First-principles data

| formula | symmetry | functional | remark | result |
|---|---|---|---|---|
| Rb₄SnSiS₆ | Cm | r2SCAN+rVV10 | - | average electron effective mass 1.20 m0 |
| Mg(H₂SO₄)₂(HSO₄)₂ | P2₁/c | HSE06 | - | calculated energy gap 8.30 eV |
| C₁₇H₁₆O₄S | Cc | r2SCAN+rVV10 | - | electron m* (∥ b) 6.1 m0; electron m* at 16° relative to the c axis 26 m0; effective electron mass at 16° to the a* axis 44 m0 |
| YHSe | P6̄m2 | HSE06 | - | calculated energy gap 2.31 eV |
| LiTa₂H₆ | C2/m | r2SCAN | - | reflectance at 450 nm 40 %; reflectance at 550 nm 48 %; reflectance at 633 nm 45 %; reflectance at 650 nm 45 % |
| RbCdRuBr₆ | C2 | r2SCAN+rVV10 | - | fully spin-polarised energy range at the top of the valence band 0.33 eV; absolute difference between majority- and minority-spin CBM energies 1.03 eV |
| LaPdAs | P63/mmc | r2SCAN | - | imaginary dielectric function ε_2 (interband only) at 0.5 eV 2.0; imaginary dielectric function ε_2 (interband only) at 0.75 eV 1.5; imaginary dielectric function ε_2 (interband only) at 1 eV 1.7; imaginary dielectric function ε_2 (interband only) at 1.25 eV 4.1; imaginary dielectric function ε_2 (interband only) at 1.5 eV 23; imaginary dielectric function ε_2 (interband only) at 2 eV 21 |
| Ba2Ti3S8 | C2/m | r2SCAN+rVV10 shifted to the HSE06 gap | - | refractive index for 589 nm light polarised at an angle of 4° to the a-axis 3.04; index of refraction along b at a wavelength of 589 nm 3.53; refractive index at 589 nm nearly normal to the ab plane 3.95 |
| EuPdAl₄Si₂ | P4/mmm | r2SCAN | - | real part of the relative permittivity at 633 nm 7.3; imaginary part of the dielectric function at 633 nm 22 |
| CaPtGaSn | Cmc21 | r2SCAN | - | spectral width of the indefinite-permittivity range 0.00 eV; mean imaginary part of the interband dielectric function from 800 to 2500 nm 28 |
| Cu₂MnO₄ | I4₁/amd | r2SCAN+U | elastically unstable | C11 239 GPa; C12 65.8 GPa; C13 47.9 GPa; C33 65.2 GPa; C44 23.8 GPa; C66 -3.9 GPa |
| Zr6AgAl | I4/mmm | r2SCAN | - | imaginary dielectric function ε_2 (interband only) at 3 eV 14; imaginary dielectric function ε_2 (interband only) at 5 eV 8.3 |
| Sc₃FeB₇ | Cmcm | r2SCAN | - | E_form -0.79 eV per atom |
| Rb₂Ni₃Se₄ | Fmmm | r2SCAN+rVV10 | - | electron effective mass along a 0.69 m0; conduction-band effective mass along c 1.1 m0; electron m* (∥ b) 1.9 m0 |
| Cs3Co(NO2)6 | Fm-3 | r2SCAN+U | - | average volume per atom 16.1 Å³/atom |
| CaSc3Ru2 | P4/mmm | r2SCAN | - | imaginary dielectric function ε_2 (interband only) at 0.5 eV 50; imaginary dielectric function ε_2 (interband only) at 0.75 eV 31; imaginary dielectric function ε_2 (interband only) at 1 eV 23; imaginary dielectric function ε_2 (interband only) at 1.25 eV 25; imaginary dielectric function ε_2 (interband only) at 1.5 eV 20; imaginary dielectric function ε_2 (interband only) at 2 eV 14 |